crystal	symmetry	method	formation energy [eV/atom]	experiment
rorisite (CaClF)	-	r²SCAN	-3.52	-
RbKFe4O8	R3, no. 146	r²SCAN	-1.59	-
RbRuBrF5	P21/m, no. 11	r²SCAN	-2.10	-
YIrAs	Pnma	r²SCAN	-1.10	-
CuBS2	P21/c, no. 14	r²SCAN	-0.33	-
Ti2Nb3	C2/m, no. 12	GGA-PBE	0.06	-
LiFeP2O7	P21, no. 4	r2SCAN+U	-2.39	-
SrY2S4	Pnma, no. 62	r2SCANh	-2.50	-
TiVSe2I2	Imm2, no. 44	r2SCAN+rVV10	-1.06	-
LiCo2P2	I4/mmm, no. 139	r²SCAN	-0.62	-
Be5NiN3	P-6m2	r²SCAN	-0.75	-
ScBC	P63/mmc, no. 194	r²SCAN	-0.66	-
V2FeBe3	P63/mmc, no. 194	r²SCAN	-0.15	-
BaNb5O8	P4/m, no. 83	r²SCAN	-2.72	-
Th3PN3	P63mc	GGA-PBE	-1.58	-
Li2CuInAs2	I-42d	r2SCAN+rVV10	-0.47	-
NaMnSe2	I-42d, no. 122	GGA-PBE	-0.63	-
NiPtF6	R-3, no. 148	r²SCAN	-1.83	-
hexagonal BaZrSe3	P63/mmc, no. 194	r2SCAN+D3	-1.89	-
Ba2CaI6	Fm-3m, no. 225	r2SCAN+rVV10	-1.79	-
NiPdAs	P-62m, no. 189	r²SCAN	-0.31	-
Zr4MnN2	I4/mmm	r²SCAN	-1.12	-
Na5Fe2OsO8	P-1, no. 2	r²SCAN	-1.63	-
Pt5SbTe4	R3m, no. 160	r²SCAN	-0.38	-
K2Au3Tl	R-3m, no. 166	GGA-PBE	-0.23	-
La6PdI10	I4/mmm, no. 139	r2SCAN+rVV10	-1.50	-
AuTeI	P21/c, no. 14	vdW-DF-cx	-0.03	-
Au3P3H4	I212121, no. 24	r²SCAN	-0.08	-
ZrNbC2	R-3m, no. 166	r²SCAN	-0.84	-
delafossite AgFeO2	R-3m, no. 166	r²SCAN	-1.12	-
KFeCl4	F-43m, no. 216	r2SCAN+rVV10	-1.43	-
CrF2	P21/c, no. 14	r2SCAN+U+rVV10	-2.69	CrF2 (monoclinic, P21/c): formation enthalpy -754 kJ/mol